Simulation summary

formula, functional, remark, calculated insulator gap [eV]
amorphous Ho0.6Ta0.4O1.9 on GaN, dielectric-dependent PBE0, a learned potential made the glass; 4f levels left out, 5.962
a-ScTaO4/molybdenum disulfide monolayer interface, dielectric-dependent PBE0, a learned potential made the glass; this method failed its lab check, 5.748
a-Ta0.8Ca0.2O1.6N0.4/gallium nitride interface, dielectric-dependent PBE0, a learned potential made the glass, 4.417
a-Tm0.6Al0.4O0.91N0.39/InGaAs2 interface, dielectric-dependent PBE0, a learned potential made the glass; this method failed its lab check; 4f levels left out, 4.179
a-Ca0.6Hf0.4O1.4/molybdenum ditelluride monolayer interface, dielectric-dependent PBE0, a learned potential made the glass; this method failed its lab check, 5.956
amorphous Si0.7Zr0.3O2 on monolayer MoS2, dielectric-dependent PBE0, a learned potential made the glass; this method failed its lab check, 8.191
amorphous SiO2 on monolayer WSe2, dielectric-dependent PBE0, a learned potential made the glass; this method failed its lab check, 9.830
a-Ba0.8Ga0.2O0.8N0.2/3C-SiC interface, dielectric-dependent PBE0, a learned potential made the glass; this method failed its lab check, 2.527
a-Si0.8Nb0.2O2.1/4H-SiC interface, dielectric-dependent PBE0, a learned potential made the glass, 7.526
a-Si0.9Be0.1O1.9/gallium nitride interface, dielectric-dependent PBE0, a learned potential made the glass, 9.516
a-Ga0.7Hf0.3O1.2N0.3/gallium nitride interface, dielectric-dependent PBE0, a learned potential made the glass, 4.311
a-Si0.8Al0.2O1.9/InGaAs2 interface, dielectric-dependent PBE0, a learned potential made the glass; this method failed its lab check, 8.977
amorphous Zn0.6Hf0.4O1.4 on Si, dielectric-dependent PBE0, a learned potential made the glass; this method failed its lab check, 4.616
a-AlNbO4/gallium nitride interface, dielectric-dependent PBE0, a learned potential made the glass, 5.867
a-B2O3/indium arsenide interface, dielectric-dependent PBE0, a learned potential made the glass; this method failed its lab check, 10.383
a-SiZrO4/tungsten diselenide monolayer interface, dielectric-dependent PBE0, a learned potential made the glass; this method failed its lab check, 7.309